DFT results

At the RPBE ΔSCF on r2SCAN+rVV10 geometries level, a Si atom (bonded to F and 3 C) of intact adsorbed SiMe3F on bare Ru(0001) slab (adsorbate coverage of 0.99 per nm²) (remark: its lab check passed, but had no case like this; at best metastable, as a reacted form is lower; the hole is probably overscreened in this small cell) shows a Si 2p3/2 core-level binding energy (CLBE, Fermi-level reference, aligned to one measured peak) of 101.48 eV.
At the B2GP-PLYP-D3(BJ)//ωB97X-D3(BJ) level, the gas-phase dissociative electron attachment e⁻ + SnMe2(OH) → SnMe(OH) + CH3⁻ (remark: not checked against measurements) shows an Eth (thermochemical, 0 K) of 1.21 eV.
According to r2SCAN meta-GGA, cleavage through a sheet of interstitial F in the (111) plane of Cu (Fm-3m) (4.52 F per nm² or 1 per 4 primitive cells of the plane, neutral cell, cut between atomic planes 2.06 Å apart) has a normal traction Tn at rigid opening δ = 0.25 Å of 6.94 GPa, a normal traction Tn at rigid opening δ = 0.45 Å of 8.38 GPa, a normal traction Tn at rigid opening δ = 0.65 Å of 8.04 GPa, a normal traction Tn at rigid opening δ = 0.9 Å of 7.01 GPa, a normal traction Tn at rigid opening δ = 1.4 Å of 4.34 GPa and a normal traction Tn at rigid opening δ = 2.2 Å of 1.68 GPa.
At the rev-vdW-DF2 level, the reaction cyclo[CH(O)CH2CHCHCHCH]* → cyclo[CCH2CH(O)CHCHCH]* + H* on Mo(110) (remark: this method missed its lab check) shows an Ea from the adsorbed reactant of 0.60 eV.
According to r2SCAN with semicore states, the 6 Ga atoms in In-Ga-Zn oxide (amorphous, 10:1:1 metal atomic ratio) (melt-quench model no. 2, without defects) (remark: such values missed their lab check; a learned potential made the glass) has an average absolute nuclear quadrupole coupling constant C_Q of ⁷¹Ga across all sites of 14.5 MHz, a mean absolute value of C_Q (eQV_zz/h) for ⁷¹Ga in the 3 GaO4 units of 15.0 MHz and a mean absolute value of C_Q (eQV_zz/h) for ⁷¹Ga in the 3 GaO5 units of 14.0 MHz.
According to r2SCAN+rVV10//rev-vdW-DF2, the reaction TaCl* → Ta* + Cl* on N-terminated ε-TaN(10-11) (remark: this method puts whole depositions too far uphill) has a ΔrE for separately adsorbed species of 0.55 eV.
At the TASK level, a Si dangling bond (backed by two Si and one Ge, a centre of the Pb family) near the interface of SiO2 on biaxially strained Si0.75Ge0.25(001) (in-plane lattice constant of Si) (0.9 angstroms inside the Si0.75Ge0.25 from interface 1) (remark: one site in one model; shallow levels aren't counted) shows a stable defect charge at EF − EV = 0, with EV that of Si0.75Ge0.25 of 0.00 e and a favored charge state under n-type-limit conditions, EF = EC of Si0.75Ge0.25 of -1 e.
According to CCSD(T)//ωB97X-D3(BJ), the gas-phase dissociative electron attachment e⁻ + TeCl(NMe2) → TeCl + NMe2⁻ (remark: not checked against measurements) has an Eth (thermochemical, 0 K) of 1.52 eV.